Simulation summary

RPBE on rescaled r2SCAN geometries predicts that an interstitial nitrogen atom paired with a substitutional sulfur atom on the ruthenium site in ruthenium metal (Ru) (P63/mmc, No. 194) (periodic simulation cell of 96 sites) (remark: not checked against measurements; the interaction reaches far, so further shells and periodic images may matter) has a binding energy (of the most stable configuration found, positive if they attract) of 0.934 eV. RPBE on rescaled r2SCAN geometries predicts that the Ru-C pair (Ru on Mo's site and interstitial C) in Mo (Im-3m) (108-site supercell, 2.11 Å apart, sharing 4 host neighbours, C beside 5 Mo) (remark: not checked against measurements; may not be converged with the k-mesh) has a binding energy (positive if they attract) of -0.021 eV. PBEsol on rescaled r2SCAN geometries gives interstitial N paired with Cu substituting for Rh in rhodium metal (Rh) (Fm-3m, No. 225) (supercell of 108 sites, pair distance 4.26 Å, 1 shared host neighbour, N with 6 neighbouring Rh) (remark: not checked against measurements) a binding energy (positive if they attract) of 0.035 eV. r2SCAN+rVV10 predicts that an isolated Ta adatom on free-standing 1H-phase monolayer MoS2 with one S vacancy in the top surface, strained biaxially by +4% (tensile) (remark: this method missed its lab check) has a binding energy (at its deepest site, against the free atom, positive if bound) of 6.91 eV, an energy relative to the free atom (at the transition state for passing through) of -4.66 eV, an energy relative to bulk Ta (at its deepest site) of 1.40 eV, an energy relative to bulk Ta (at the transition state for passing through) of 3.64 eV, an energy relative to an adatom on the pristine sheet (at its deepest site) of -3.22 eV and an energy relative to an adatom on the pristine sheet (at the transition state for passing through) of -0.97 eV. r2SCAN+rVV10 gives one S atom on free-standing monolayer h-BN with a single B vacancy whose 3 rim atoms are replaced by O (remark: barely checked against measurements) a binding energy (at its deepest site, against the free atom, positive if bound) of 0.79 eV and an energy relative to an adatom on the pristine sheet (at its deepest site) of -0.05 eV. RPBE on r2SCAN+rVV10 geometries gives a single Y atom adsorbed on a free-standing 1H-MoS2 monolayer containing one substitutional Re at one Mo site (remark: the same calculation in r2SCAN+rVV10 missed its lab check; a lower state that displaces an atom of the sheet isn't counted) a binding energy (at its deepest site, against the free atom, positive if bound) of 2.41 eV and an energy relative to an adatom on the pristine sheet (at its deepest site) of -0.61 eV. rev-vdW-DF2 on r2SCAN+rVV10 geometries predicts that one Cr adatom on freestanding perfect 1H-WSe2 monolayer with the in-plane lattice expanded by 2% biaxially (remark: the same calculation in r2SCAN+rVV10 missed its lab check) has a binding energy (at its deepest site, against the free atom, positive if bound) of 0.93 eV and an energy relative to the free atom (at the transition state for passing through) of -0.14 eV. HSE06+rVV10 on r2SCAN+rVV10 geometries gives one vanadium atom on an unsupported 1T-phase TiS2 monolayer with one sulfur vacancy on the upper side (remark: the same calculation in r2SCAN+rVV10 missed its lab check; a lower state that displaces an atom of the sheet isn't counted) a binding energy (at its deepest site, against the free atom, positive if bound) of 4.10 eV and an energy relative to an adatom on the pristine sheet (at its deepest site) of -0.03 eV. rev-vdW-DF2 on r2SCAN+rVV10 geometries gives a single P atom on a pristine freestanding 1H-WS2 monolayer (remark: barely checked against measurements; a lower state that displaces an atom of the sheet isn't counted) a binding energy (at its deepest site, against the free atom, positive if bound) of 0.75 eV. RPBE on rev-vdW-DF2 geometries gives one Ga atom on a free-standing 1H-TaS2 sheet with an O impurity on one S site of the upper surface (remark: the same calculation in r2SCAN+rVV10 missed its lab check) a binding energy (at its deepest site, against the free atom, positive if bound) of 2.66 eV, an energy relative to the free atom (at the transition state for passing through) of 1.62 eV, an energy relative to an adatom on the pristine sheet (at its deepest site) of 0.02 eV and an energy relative to an adatom on the pristine sheet (at the transition state for passing through) of 4.30 eV. rev-vdW-DF2 on r2SCAN+rVV10 geometries predicts that one Cs atom on free-standing pristine monolayer GaSe (remark: the same calculation in r2SCAN+rVV10 missed its lab check) has a binding energy (at its deepest site, against the free atom, positive if bound) of 1.45 eV. PBEsol on rescaled r2SCAN geometries gives the defect pair of manganese and off-center fluorine, each replacing one aluminum atom, in aluminum (Al) (Fm-3m, No. 225) (108-site supercell, pair separation 3.41 Å, lattice-site separation 3.99 Å, 2 common host neighbors, F coordinated by 3 Al) (remark: the same calculation in r2SCAN missed its lab check on indium's pairs in Cu and Ag; may include binding to the vacancy beside F; may not be converged with the k-mesh) a binding energy (positive if they attract) of 0.085 eV. RPBE on rescaled r2SCAN geometries gives the Al-N pair (Al on Si's site and N off-centre on a vacant Ni site) in NiSi (Pnma) (MnP type structure, 96-site supercell, 1.89 Å apart, on lattice sites 2.31 Å apart, sharing 1 host neighbour, N beside 2 Si and 1 Ni) (remark: not checked against measurements; may include binding to the vacancy beside N; the interaction reaches far, so further shells and periodic images may matter) a binding energy (positive if they attract) of 0.303 eV. HSE06+rVV10 on r2SCAN+rVV10 geometries predicts that isolated Sr atom on defective free-standing ML 1T-HfSe2 (one V_Se, upper Se sublayer) (remark: the same calculation in r2SCAN+rVV10 missed its lab check) has a binding energy (at its deepest site, against the free atom, positive if bound) of 3.24 eV and an energy relative to an adatom on the pristine sheet (at its deepest site) of -0.06 eV. RPBE on rescaled r2SCAN geometries predicts that interstitial B paired with Ag substituting for Cu in copper (Cu) (Fm-3m, No. 225) (supercell of 108 sites, pair distance 4.07 Å, 1 shared host neighbour, B with 6 neighbouring Cu) (remark: not checked against measurements; the lone B has another site of nearly the same energy) has a binding energy (positive if they attract) of 0.008 eV. rev-vdW-DF2 on r2SCAN+rVV10 geometries predicts that one Zr atom on free-standing pristine monolayer InSe (remark: the same calculation in r2SCAN+rVV10 missed its lab check; a lower state that displaces an atom of the sheet isn't counted) has a binding energy (at its deepest site, against the free atom, positive if bound) of 4.38 eV. RPBE on rescaled r2SCAN geometries gives the Ti-O pair (Ti on Al's site and O off-centre on a vacant Ni site) in NiAl (Pm-3m) (CsCl type structure, 108-site supercell, 3.24 Å apart, on lattice sites 2.48 Å apart, sharing no host neighbours, O beside 4 Al and 1 Ni) (remark: not checked against measurements; may include binding to the vacancy beside O) a binding energy (positive if they attract) of -0.157 eV. r2SCAN+rVV10 predicts that an isolated Cr atom on suspended defect-free single-layer h-BN, strained 2% biaxially in tension (remark: this method missed its lab check) has a binding energy (at its deepest site, against the free atom, positive if bound) of 0.28 eV, an energy relative to the free atom (at the transition state for passing through) of 5.31 eV, an energy relative to bulk Cr (at its deepest site) of 3.47 eV and an energy relative to bulk Cr (at the transition state for passing through) of 9.06 eV. RPBE on r2SCAN+rVV10 geometries predicts that isolated Sn atom on defective free-standing ML 1H-MoTe2 (one V_Te, upper Te sublayer) (remark: the same calculation in r2SCAN+rVV10 missed its lab check) has a binding energy (at its deepest site, against the free atom, positive if bound) of 2.90 eV, an energy relative to the free atom (at the transition state for passing through) of 1.36 eV, an energy relative to an adatom on the pristine sheet (at its deepest site) of -2.20 eV and an energy relative to an adatom on the pristine sheet (at the transition state for passing through) of 2.06 eV. r2SCAN+rVV10 gives isolated Re atom on defective free-standing ML 1T-HfSe2 (one V_Se, upper Se sublayer) (remark: this method missed its lab check) a binding energy (at its deepest site, against the free atom, positive if bound) of 4.78 eV, an energy relative to the free atom (at the transition state for passing through) of -3.28 eV, an energy relative to bulk Re (at its deepest site) of 3.18 eV, an energy relative to bulk Re (at the transition state for passing through) of 4.68 eV, an energy relative to an adatom on the pristine sheet (at its deepest site) of -1.13 eV and an energy relative to an adatom on the pristine sheet (at the transition state for passing through) of 0.38 eV. RPBE on r2SCAN+rVV10 geometries gives a single Re adatom on free-standing graphene containing a reconstructed V2(555-777) divacancy (remark: the same calculation in r2SCAN+rVV10 missed its lab check) a binding energy (at its deepest site, against the free atom, positive if bound) of 1.19 eV, an energy relative to the free atom (at the transition state for passing through) of 0.75 eV, an energy relative to an adatom on the pristine sheet (at its deepest site) of -1.74 eV and an energy relative to an adatom on the pristine sheet (at the transition state for passing through) of 0.20 eV. PBEsol on rescaled r2SCAN geometries gives interstitial O paired with Cu substituting for Co in cobalt (Co) (Fm-3m, No. 225) (108-site cell, d_pair = 3.05 Å, 3 host neighbors in common, CN(O–Co) = 6) (remark: not checked against measurements) a binding energy (positive if they attract) of 0.066 eV. RPBE on r2SCAN+rVV10 geometries predicts that one V atom on free-standing monolayer 1H-MoS2 with two neighbouring empty S columns (remark: the same calculation in r2SCAN+rVV10 missed its lab check; at its deepest site the atom has taken the place of one S, which it pushed off) has a binding energy (at its deepest site, against the free atom, positive if bound) of 4.36 eV and an energy relative to an adatom on the pristine sheet (at its deepest site) of -2.35 eV. HSE06+rVV10 on r2SCAN+rVV10 geometries gives single K atom on free-standing monolayer 1H-MoSe2 with a V_MoSe6 vacancy complex (one Mo and its six Se neighbours missing) (remark: the same calculation in r2SCAN+rVV10 missed its lab check; the empty opening is metastable) a binding energy (at its deepest site, against the free atom, positive if bound) of 3.12 eV, an energy relative to the free atom (at the transition state for passing through) of -2.29 eV, an energy relative to an adatom on the pristine sheet (at its deepest site) of -1.54 eV and an energy relative to an adatom on the pristine sheet (at the transition state for passing through) of -0.71 eV. r2SCAN+rVV10 gives single Hf atom on free-standing monolayer 1H-MoSe2 with a V_MoSe6 vacancy complex (one Mo and its six Se neighbours missing) (remark: this method missed its lab check; the empty opening is metastable) a binding energy (at its deepest site, against the free atom, positive if bound) of 9.31 eV, an energy relative to the free atom (at the transition state for passing through) of -8.92 eV, an energy relative to bulk Hf (at its deepest site) of -2.62 eV, an energy relative to bulk Hf (at the transition state for passing through) of -2.23 eV, an energy relative to an adatom on the pristine sheet (at its deepest site) of -6.99 eV and an energy relative to an adatom on the pristine sheet (at the transition state for passing through) of -6.60 eV. r2SCAN+rVV10 predicts that one Pb atom on free-standing monolayer 1H-MoSe2 with two Se vacancies, one in each face and as close as they can be (remark: this method missed its lab check) has a binding energy (at its deepest site, against the free atom, positive if bound) of 3.00 eV, an energy relative to bulk Pb (at its deepest site) of 0.10 eV and an energy relative to an adatom on the pristine sheet (at its deepest site) of -1.95 eV. r2SCAN+rVV10 gives a single Sr atom adsorbed on a free-standing 1H-MoS2 monolayer containing one substitutional Re at one Mo site (remark: this method missed its lab check) a binding energy (at its deepest site, against the free atom, positive if bound) of 2.14 eV, an energy relative to the free atom (at the transition state for passing through) of 5.62 eV, an energy relative to bulk Sr (at its deepest site) of -0.16 eV, an energy relative to bulk Sr (at the transition state for passing through) of 7.59 eV, an energy relative to an adatom on the pristine sheet (at its deepest site) of -0.38 eV and an energy relative to an adatom on the pristine sheet (at the transition state for passing through) of 7.37 eV. rev-vdW-DF2 on r2SCAN+rVV10 geometries gives one Sr atom on free-standing pristine monolayer GaSe (remark: the same calculation in r2SCAN+rVV10 missed its lab check) a binding energy (at its deepest site, against the free atom, positive if bound) of 1.44 eV and an energy relative to the free atom (at the transition state for passing through) of 0.58 eV. rev-vdW-DF2 on r2SCAN+rVV10 geometries predicts that one S atom on free-standing pristine monolayer 1H-MoS2 (remark: barely checked against measurements) has a binding energy (at its deepest site, against the free atom, positive if bound) of 2.13 eV. rev-vdW-DF2 on r2SCAN+rVV10 geometries gives one Cs atom on free-standing monolayer h-BN with a 21.8° tilt boundary of pentagons and heptagons, with N-N bonds (remark: the same calculation in r2SCAN+rVV10 missed its lab check) a binding energy (at its deepest site, against the free atom, positive if bound) of 0.36 eV, an energy relative to the free atom (at the transition state for passing through) of 8.88 eV, an energy relative to an adatom on the pristine sheet (at its deepest site) of -0.06 eV and an energy relative to an adatom on the pristine sheet (at the transition state for passing through) of 9.18 eV. HSE06+rVV10 on r2SCAN+rVV10 geometries gives one Zr atom on free-standing monolayer 1H-WS2 with two neighbouring S vacancies in the upper face (remark: the same calculation in r2SCAN+rVV10 missed its lab check) a binding energy (at its deepest site, against the free atom, positive if bound) of 6.86 eV, an energy relative to the free atom (at the transition state for passing through) of -1.92 eV, an energy relative to an adatom on the pristine sheet (at its deepest site) of -4.51 eV and an energy relative to an adatom on the pristine sheet (at the transition state for passing through) of 0.42 eV. HSE06+rVV10 on r2SCAN+rVV10 geometries gives one V atom on free-standing monolayer 1H-MoSe2 with two neighbouring empty Se columns (remark: the same calculation in r2SCAN+rVV10 missed its lab check) a binding energy (at its deepest site, against the free atom, positive if bound) of 4.59 eV, an energy relative to the free atom (at the transition state for passing through) of -3.71 eV, an energy relative to an adatom on the pristine sheet (at its deepest site) of -2.99 eV and an energy relative to an adatom on the pristine sheet (at the transition state for passing through) of -2.10 eV.